Computed values

SiC (P6₃mc), substitutional N on the Si site at the (6,2) double Shockley stacking fault on the (0001) plane, polytype 4H, Zhdanov numbers along the outward normal of the Si face, net charge +1
functional: r2SCAN (VASP)
remark: not checked against measurements; uncertain by about 0.01 eV from the potential step across the fault
energy change on moving the guest from a bulk cubic site on its lower-energy side of the polar fault to the site nearest the fault plane (negative if bound): 0.109 eV
energy change on moving the guest from a bulk cubic site on its lower-energy side of the polar fault to the lowest-energy site near the fault (negative if bound): 0.051 eV

gas-phase reaction Si(NH2)2(NMe2)2 → Si(NH2)(NMe2)2 + NH2
functional: a collision-limit estimate on ωB97M-V//PBE0-D3(BJ)
remark: not checked against measurements
log10 of an upper bound on the high-pressure rate constant in s⁻¹ at 200 °C: -32.3
log10 of an upper bound on the high-pressure rate constant in s⁻¹ at 300 °C: -23.2
log10 of an upper bound on the high-pressure rate constant in s⁻¹ at 400 °C: -16.8

Ag_n cluster (n = 2) adsorbed on a 1T-phase HfS₂ monolayer, lowest-energy geometry found, no chemical reaction with the support
functional: rev-vdW-DF2
remark: the same calculation in r2SCAN+rVV10 missed its lab check
island binding energy per atom with respect to well-separated adatoms (> 0 if bound): 0.00 eV
dissociation energy for loss of one atom as an isolated adatom: -0.01 eV
energy per atom relative to the bulk metal: 1.46 eV
E_b = (E_slab + n E_atom − E_cluster/slab)/n: 1.31 eV

amorphous indium gallium zinc oxide with an atomic ratio of In:Ga:Zn = 1:2:1, O atom (bonded to 1 In, 2 Ga and 1 Zn; 2.88 Å from the defect) at an O vacancy (charge +2; the missing O was bonded to 3 Ga; nearest metals Ga at 2.5 Å, Ga at 2.7 Å, Ga at 3.3 Å, Zn at 3.3 Å and Zn at 3.4 Å)
functional: r2SCAN
remark: such values missed their lab check; a learned potential made the glass; includes a lasting rearrangement of the glass; the sign means little, as η is near 1
electric quadrupole coupling constant C_Q of the O-17 nucleus: -3.18 MHz
EFG asymmetry parameter η: 0.91

amorphous Si3N4 with 4.3 NH2 and 4.3 NH per nm², Cl atom (bonded to Si) of intact adsorbed SiH2Cl2, coverage 0.86 per nm²
functional: r2SCAN+rVV10
remark: one small patch, and a learned potential made the glass; the surface is metastable, as it has a lower form
bond length d(Cl-Si): 2.09 angstrom
height z (z = 0 at the top heavy atom of the adsorbate-free surface): 1.4 angstrom

InGaZnO₄ with an amorphous structure, O atom (bonded to 2 Ga and 2 Zn; 3.32 Å from the defect) at interstitial H (charge +1; as a hydroxyl; nearest metals Ga at 2.4 Å, In at 2.6 Å, Ga at 2.8 Å, Ga at 2.9 Å and Zn at 3.0 Å)
functional: HSE06 on r2SCAN geometries
remark: such values missed their lab check; a learned potential made the glass; includes a lasting rearrangement of the glass
electric quadrupole coupling constant C_Q of the O-17 nucleus: 3.71 MHz

Gd-substituted Al₀.₇₅Sc₀.₂₅N in the layered hexagonal phase, kept flat, with Gd at 12.5% cation-site occupancy, relaxed lattice parameters and positions (zero stress), one Al₃₀Sc₁₂Gd₆N₄₈ SQS, no configurational averaging
functional: r2SCAN+rVV10
remark: not checked against measurements
a-axis lattice parameter: 3.490 angstrom
unit-cell parameter c: 4.405 angstrom

aqueous Si(GeH₃)₂F-GeH₃ + HF reaction (Si–Ge cleavage, SiGe cluster model), explicit solvation by 3 further H2O, 1 mol dm⁻³ etchant, by an associative mechanism
functional: ωB97M-V/SMD//B3LYP-D4
remark: this method missed its lab check
free energy of the pre-reaction complex with respect to the isolated reactants at 25 °C: 28.2 kJ mol⁻¹
free energy of TS1 with respect to the isolated reactants at 25 °C (Si–F formation with 2 H transfers): 36.3 kJ mol⁻¹
ΔG(separated reactants → intermediate adduct) at 25 °C: 27.8 kJ mol⁻¹
Gibbs energy of the Si–Ge cleavage/H-transfer transition state TS2 at 25 °C relative to the reactants at infinite separation: 77.3 kJ mol⁻¹
Gibbs free energy of the product complex relative to the separated reactants at 25 °C: -63.2 kJ mol⁻¹

OSG (SiCOH) with one methyl group per Si atom (modeled as Si₂₂C₂₂O₃₃H₆₆), reaction Si-O + HF → Si-F + H-O of one molecule with one Si-O bond, one typical bond, r = 1.63 Å, θ(Si–O–Si) = 148°, nearest neighbors of attacked Si: 3 O and 1 C, of leaving O: 2 Si
functional: r2SCAN on r2SCAN+rVV10 geometries
remark: not checked against measurements; the glass is a bond-switching model
reactant complex energy with respect to the isolated molecule and the empty glass: -0.29 eV

Mo₂CoB₂ (Immm)
functional: r2SCAN + SOC
remark: not checked against measurements
ballistic conductance per unit area across the (111) plane: 0.718 ×10¹⁵ S/m²
⟨G/A⟩ in the ballistic limit, averaged over all plane normals: 0.702 ×10¹⁵ S/m²

CaSi (Cmcm), 0.2 at.% excess Si
functional: PBEsol + dilute-defect thermodynamics
remark: the same calculation in r2SCAN missed its lab check on diffusion in compounds
effective activation energy of Ca vacancy diffusion along the c axis at 300 °C (formation + migration): 1.77 eV
effective activation energy of Si vacancy diffusion along the c axis at 300 °C (formation + migration): 3.08 eV
Q_eff ∥ c (300 °C, Ca antisite-vacancy pair, formation + migration): 8.49 eV
total effective activation energy along c for diffusion by vacancy pairs (divacancies) at 300 °C, formation plus migration: 3.62 eV
effective activation energy of Ca interstitial diffusion along the c axis at 300 °C (formation + migration): 5.62 eV

gas-phase DEA pathway from SnH₂(SiH₃) to the fragment anion SiH₃⁻ and its neutral counterpart SnH₂
functional: B2GP-PLYP-D3(BJ)//ωB97X-D3(BJ)
remark: not checked against measurements
thermochemical threshold E_th(0 K): 0.50 eV

O vacancy in the vicinity of the a-SiO₂/a-Al₂O₃ interface, 0.9 Å into the amorphous SiO2 from interface 1, total charge 0, reaction: Si-Si + H2 → Si-H + H-Si
functional: HSE06 + transition-state theory with a kT/h prefactor
remark: one path at one site in one model; not checked against measurements
log10 of the ZPE-corrected forward rate constant in s⁻¹ at 125 °C: -22.0
log10 of the ZPE-corrected forward rate constant in s⁻¹ at 400 °C: -7.5
common logarithm of the zero-point-corrected back-reaction rate in s⁻¹ at 125 °C: -8.9
common logarithm of the zero-point-corrected back-reaction rate in s⁻¹ at 400 °C: 0.2

BI3 adsorbed on α-cristobalite SiO2(101) with 4.9 single silanols per nm², coverage 0.61 per nm², intact
functional: ωB97M-V//r2SCAN+rVV10
remark: the same calculation in r2SCAN+rVV10 missed its lab check
energy of adsorption, negative when adsorption is favorable: -1.09 eV

(2×1) Si(100) with H on every dimer atom, one each, etch step (*Si)2(*SiH)SiF + HF(g) + HF(g) → (*Si)2SiF2 + *SiH2 + HF(g) (HF breaking the Si-Si dimer bond, with a second HF as the proton's relay), surface area of 1.18 nm² per cell
functional: ωB97M-V//r2SCAN+rVV10
remark: r2SCAN+rVV10 missed its lab check on barriers
barrier height measured from the adsorbed state: 1.64 eV
saddle-point energy relative to the separated reactants: 0.97 eV

bixbyite In₂O₃ (Ia-3), carbon-for-oxygen substitution, charge +2, C1 symmetry, local vibrational mode: the 2nd highest of 3, mainly a stretch of O-C
functional: r2SCAN
mode kinetic energy fraction on the defect C: 0.61
squared amplitude of the normalised mass-weighted eigenvector on one O atom at a distance of 1.30 Å from the defect C: 0.38
angle between ⟨110⟩ and the displacement of the defect C atom: 19 degrees

neutral Ga atom interacting with a neutral As atom in vacuum, lowest unrestricted SCF solution located
functional: scalar-relativistic r2SCAN
spin-squared expectation value ⟨S²⟩ at 2 Å: 2.01
spin-squared expectation value ⟨S²⟩ at 2.2 Å: 2.01

dissociation of SnCl₂(AsH₃)⁺ into SnCl₂ and AsH₃⁺ in the gas phase
functional: ωB97M-V//ωB97X-D3(BJ)
remark: not checked against measurements
dissociation energy D_0: 1.27 eV

alpha-Al2O3 (R-3c), Y on Al's site, charge +1, spin 1/2, about C1 symmetry, nucleus: Al with 6 O at 1.84 to 1.96 Å, 1.94 Å from the atom with the most spin
functional: HSE06
remark: the isotropic part lacks core polarization
²⁷Al isotropic hyperfine coupling constant: -15.6 MHz
²⁷Al anisotropic hyperfine constant b (A∥ = a + 2b): 1.65 MHz

TiCl4 adsorbed on Ru(0001), with a full layer of H in fcc hollows, coverage 0.99 per nm², intact
functional: r2SCAN+rVV10
shortest nonbonded Cl···Ru distance between adsorbate Cl and surface Ru: 3.85 angstrom
largest Δd(Ti-Cl) on adsorption: 0.004 angstrom

NCCN(ads) on Mo(110)
functional: optB88-vdW//rev-vdW-DF2
remark: the same calculation in rev-vdW-DF2 missed its lab check
formation energy (gas-phase references: NH₃, CH₄, H₂): 1.96 eV

neutral Co atom interacting with a neutral Ni atom in vacuum, lowest state found, referenced to the free atoms
functional: scalar-relativistic LDA
remark: not checked against measurements
pair interaction energy at an interatomic distance of 0.6 Å: 601.3 eV
pair interaction energy at an interatomic distance of 0.7 Å: 333.5 eV
pair interaction energy at an interatomic distance of 0.8 Å: 194.4 eV
pair interaction energy at an interatomic distance of 0.9 Å: 115.1 eV
pair interaction energy at an interatomic distance of 1 Å: 66.66 eV
pair interaction energy at an interatomic distance of 1.1 Å: 37.55 eV

amorphous indium gallium zinc oxide with an atomic ratio of In:Ga:Zn = 1:4:1, O atom (bonded to 2 In and 1 Ga at 1.83 to 2.09 Å), quenched sample no. 2, free of defects
functional: LAK on r2SCAN geometries
remark: such values missed their lab check; a learned potential made the glass
electric quadrupole coupling constant C_Q of the O-17 nucleus: 4.79 MHz

bare W(110) surface, dichlorobis(cyclopentadienyl)hafnium adsorbed on a full inhibitor layer of (dimethylamino)trimethylsilane (bound by SiMe3(NMe2) → SiC5H14N* + ½ H2; 2.0 per nm²), supercell area 1.48 nm², p_gas = 10 Pa
functional: transition-state theory on rev-vdW-DF2//r2SCAN+rVV10
remark: not checked against measurements; with estimated vibrations
log10(θ) at adsorption-desorption equilibrium for the intact molecule, 250 °C, reactions ignored: -9.8